- zinc-blende CdSe: PBEsol bulk modulus 51 GPa [experiment: CdSe (P63mc): bulk modulus 53 GPa]
- rhombohedral NaAs3 [R-3m]: WC lowest optical phonon at the zone centre (negative if imaginary) -87.21 cm⁻¹
- 1T-SnS2: r2SCAN+D3(BJ) electron effective mass 0.43 m_e
- Hg2ZnS3 [P3m1]: Stillinger-Weber (force field) volume 23.2 Å³/atom